Calculated properties

r2SCAN gives LiGa₂ [P6₃/mmc] a mass density of 4.77 g/cc, a cohesive energy of 2.69 eV per atom and a density of states at the Fermi energy of 0.31 per eV per atom.
r²SCAN+rVV10 predicts that KNaBi2 [P21/c] has a mass density of 5.66 g/cc, a ΔE vs. competing phases of 19 meV per atom, a cohesive energy of 2.20 eV per atom and a density of states at the Fermi energy of 0.02 per eV per atom.
r2SCAN predicts that CaBN [Cmcm] has a mass density of 2.86 g/cc, a ΔE vs. competing phases of 84 meV per atom, a cohesive energy of 5.39 eV per atom and a density of states at the Fermi energy of 0.20 per eV per atom.
r²SCAN+rVV10 gives GaBrF [P2₁/c] a mass density of 3.89 g/cc, a ΔE vs. competing phases of 49 meV per atom and a cohesive energy of 3.48 eV per atom.
r2SCAN predicts that PaO(IO₄) [P2₁2₁2₁] has a mass density of 7.52 g/cc, a ΔE vs. competing phases of 22 meV per atom and a cohesive energy of 5.14 eV per atom.
r²SCAN+D4 predicts that AuBr [P42/ncm] has a mass density of 8.24 g/cc and a ΔE vs. competing phases of -4 meV per atom. Experiment gives AuBr (tetragonal) a density of 8.2 g/cm³ (298 K).
r²SCAN+rVV10 predicts that YAl₂AsSe₆ [Pm] has a mass density of 4.36 g/cc and a cohesive energy of 4.15 eV per atom.
r2SCAN predicts that Y₂Al [Pnma] has a mass density of 4.24 g/cc, a ΔE vs. competing phases of -2 meV per atom, a cohesive energy of 4.28 eV per atom and a density of states at the Fermi energy of 0.78 per eV per atom. Experiment gives Y2Al (Pnma) a density of 4.344 g/cm³ (X-ray density).
r2SCAN gives MoNiP2 [P63/mmc] a mass density of 6.56 g/cc, a cohesive energy of 4.46 eV per atom and a density of states at the Fermi energy of 0.557 per eV per atom.
r2SCAN predicts that Ni2Zn3Ge [Fd-3m] has a mass density of 8.24 g/cc, a ΔE vs. competing phases of 13 meV per atom, a cohesive energy of 3.15 eV per atom and a density of states at the Fermi energy of 0.32 per eV per atom. As measured, it has a density of 7.96 g/cm³ (Ni2SiZn3 type, X-ray density, X-ray diffraction).
r2SCAN gives ThPtSi [I41md] a mass density of 11.80 g/cc, a ΔE vs. competing phases of -59 meV per atom, a cohesive energy of 6.69 eV per atom and a density of states at the Fermi energy of 0.71 per eV per atom.
PBE gives Ta₂CoSi₂ [P4/mbm] a mass density of 11.08 g/cc, a ΔE vs. competing phases of 176 meV per atom, a cohesive energy of 6.56 eV per atom and a density of states at the Fermi energy of 0.92 per eV per atom.
r²SCAN+rVV10 gives Cu₂FeGaTe₄ [P4̄m2] a mass density of 6.29 g/cc and a cohesive energy of 3.44 eV per atom.
r²SCAN+rVV10 predicts that ScSbTe [P4/nmm] has a mass density of 6.45 g/cc, a ΔE vs. competing phases of 53 meV per atom, a cohesive energy of 4.17 eV per atom and a density of states at the Fermi energy of 0.17 per eV per atom.
r²SCAN+rVV10 gives vacancy-ordered double perovskite cesium zirconium bromide a mass density of 4.43 g/cc, a ΔE vs. competing phases of -99 meV per atom and a cohesive energy of 3.75 eV per atom.
r2SCAN gives YNiH₃ [Cmcm] a mass density of 5.38 g/cc, a ΔE vs. competing phases of 4 meV per atom, a cohesive energy of 3.72 eV per atom and a density of states at the Fermi energy of 0.16 per eV per atom.
r2SCAN gives Ti₂Ga₃ [P4/m] a mass density of 6.54 g/cc, a ΔE vs. competing phases of -6 meV per atom, a cohesive energy of 4.08 eV per atom and a density of states at the Fermi energy of 0.52 per eV per atom.
PBEsol predicts that La3GaH [Pm-3m] has a mass density of 6.85 g/cc and a density of states at the Fermi energy of 1.30 per eV per atom.
r²SCAN+D4 predicts that CuAlCl₄ (copper(I) tetrachloroaluminate) [P4̄2c] has a mass density of 2.71 g/cc and a ΔE vs. competing phases of 1 meV per atom.
r2SCAN predicts that Tl₂CaF₄ [I4/mmm] has a mass density of 6.51 g/cc, a ΔE vs. competing phases of 20 meV per atom and a cohesive energy of 4.27 eV per atom.
r2SCAN gives HgZn₂(PO₄)₂ [P1̄] a mass density of 4.40 g/cc, a ΔE vs. competing phases of 29 meV per atom and a cohesive energy of 4.44 eV per atom.
r2SCAN predicts that UZr₃C₄ [I4/mmm] has a mass density of 8.50 g/cc, a ΔE vs. competing phases of 14 meV per atom, a cohesive energy of 7.45 eV per atom and a density of states at the Fermi energy of 0.47 per eV per atom.
r2SCAN gives KCu₄Se₃ [P4/mmm] a mass density of 5.67 g/cc, a ΔE vs. competing phases of 13 meV per atom, a cohesive energy of 3.45 eV per atom and a density of states at the Fermi energy of 0.37 per eV per atom.
r2SCAN gives K₃MoN₃ [C2/m] a mass density of 3.02 g/cc and a cohesive energy of 3.71 eV per atom.